* cubic Sc2Ir [Fd-3m, cubic]: DFT (LDA) electronic DOS in a window of about ±0.4 eV centered on the Fermi energy 0.814 states/eV per atom
* orthorhombic Ba2GaSi3 [Fmmm, orthorhombic], neutral Ga self-interstitial, 24-atom cell: HSE12s electronic DOS in a window of about ±0.4 eV centered on the Fermi energy 0.446 states/eV per atom
* hexagonal YNi2Al3 [P6/mmm, hexagonal]: DFT-r2SCAN electronic DOS in a window of about ±0.4 eV centered on the Fermi energy 0.432 states/eV per atom
* monoclinic ordered NiSi0.5Ge0.5 [P21, monoclinic]: DFT-r2SCAN electronic DOS in a window of about ±0.4 eV centered on the Fermi energy 0.383 states/eV per atom, enthalpy of mixing ΔH_mix from the P213 end members NiSi and NiGe 24.33 meV per atom
* hexagonal MnAu2Al [P63/mmc, hexagonal]: WC electronic DOS in a window of about ±0.4 eV centered on the Fermi energy 0.353 states/eV per atom, spin polarisation near the Fermi level -22.91 %, max. atomic spin moment m_s 4.137 μ_B
* tetragonal Fe2MnSnN [P4/mmm, tetragonal]: DFT-r2SCAN (remark: doubtful) electronic DOS in a window of about ±0.4 eV centered on the Fermi energy 0.647 states/eV per atom, spin polarisation near the Fermi level -55.59 %, Voigt–Reuss–Hill shear modulus 40.76 GPa, Young's modulus (Voigt–Reuss–Hill average) 109.5 GPa, c11 232.3 GPa, c12 90.94 GPa
* trigonal ScAgGa [P31m, trigonal], substitutional Au impurity at the Ag site (next to 3 Ga and 6 Sc), 1 in 9: DFT-PBEsol electronic DOS in a window of about ±0.4 eV centered on the Fermi energy 0.469 states/eV per atom
* orthorhombic Ti2V3Al [Amm2, orthorhombic]: DFT-r2SCAN electronic DOS in a window of about ±0.4 eV centered on the Fermi energy 1.239 states/eV per atom, Voigt–Reuss–Hill shear modulus 57.25 GPa, Young's modulus (Voigt–Reuss–Hill average) 151.8 GPa, Poisson's ratio from the Hill-averaged bulk and shear moduli 0.326, longitudinal sound speed in the polycrystalline material 6.574 km/s, polycrystalline transverse sound velocity 3.342 km/s
* Ta2Nb2W7Mo [P3m1], neutral W vacancy (next to 4 Ta and 4 W), 36-atom cell: rMS-RPBEl electronic DOS in a window of about ±0.4 eV centered on the Fermi energy 0.579 states/eV per atom
* orthorhombic Ir2Si [Pnma, orthorhombic]: DFT-PBEsol electronic DOS in a window of about ±0.4 eV centered on the Fermi energy 0.477 states/eV per atom
* cubic AuCuSi [F-43m, cubic], substitutional Co impurity at the Cu site, 1 in 8: DFT-r2SCAN electronic DOS in a window of about ±0.4 eV centered on the Fermi energy 0.381 states/eV per atom
* monoclinic ordered W0.5Mo0.5STe [P21/m, monoclinic], substitutional Sb impurity at the Mo site, 1 in 4: HSE06+D3(BJ) electronic DOS in a window of about ±0.4 eV centered on the Fermi energy 0.192 states/eV per atom
* SrPt3Si2 [P63/mmc], neutral Sr vacancy, 36-atom cell: DFT-PBEsol (remark: doubtful) electronic DOS in a window of about ±0.4 eV centered on the Fermi energy 0.433 states/eV per atom
* Fe2TlSnO6 [R3], Si substituting for Sn, 1 in 4: DFT-PBEsol electronic DOS in a window of about ±0.4 eV centered on the Fermi energy 0.474 states/eV per atom, spin polarisation near the Fermi level -8.29 %, total spin magnetic moment of the cell 2.1 μ_B, max. atomic spin moment m_s 3.568 μ_B
* Sr2IrZn [R3m], neutral Ir vacancy, 28-atom cell: DFT (LDA) electronic DOS in a window of about ±0.4 eV centered on the Fermi energy 0.531 states/eV per atom
* tetragonal ordered W0.6Mo0.4Si2 [I4/mmm, tetragonal]: DFT-PBEsol electronic DOS in a window of about ±0.4 eV centered on the Fermi energy 0.127 states/eV per atom
* cubic Hf3Zn3N [Fd-3m, cubic], substitutional B impurity at the N site, 1 in 4: DFT-HSE06 electronic DOS in a window of about ±0.4 eV centered on the Fermi energy 0.455 states/eV per atom
* orthorhombic Y5Si3 [Fmmm, orthorhombic], substitutional Ge impurity at the Si site (10-fold site), 1 in 12: HISS electronic DOS in a window of about ±0.4 eV centered on the Fermi energy 0.712 states/eV per atom
* tetragonal PtAu [P4/nmm, tetragonal], neutral N interstitial, 36-atom cell: HISS electronic DOS in a window of about ±0.4 eV centered on the Fermi energy 0.404 states/eV per atom
* tetragonal HfCo4Ge6 [I-42m, tetragonal], substitutional Sb impurity at the Ge site (site 1 of 2), 1 in 18: DFT-r2SCAN electronic DOS in a window of about ±0.4 eV centered on the Fermi energy 0.508 states/eV per atom
* orthorhombic ScInMnSe3 [Cmcm, orthorhombic], substitutional Tl impurity at the In site, 1 in 6: DFT-r2SCAN (remark: not the ground state) electronic DOS in a window of about ±0.4 eV centered on the Fermi energy 0.045 states/eV per atom, spin polarisation near the Fermi level -46.39 %, total spin magnetic moment of the cell 30 μ_B, max. atomic spin moment m_s 4.284 μ_B
* cubic K2HfTaO6 [Fm-3m, cubic], substitutional Sr impurity at the K site, 1 in 8: HISS electronic DOS in a window of about ±0.4 eV centered on the Fermi energy 0.334 states/eV per atom
* trigonal HfTa5N6 [P-3m1, trigonal], neutral N self-interstitial, 48-atom cell: TM electronic DOS in a window of about ±0.4 eV centered on the Fermi energy 0.297 states/eV per atom
* monoclinic Sr2WAgO6 [C2/m, monoclinic]: DFT-HSE06 (remark: doubtful: a missing or small moment may come from starting with too little spin, or none) electronic DOS in a window of about ±0.4 eV centered on the Fermi energy 0.198 states/eV per atom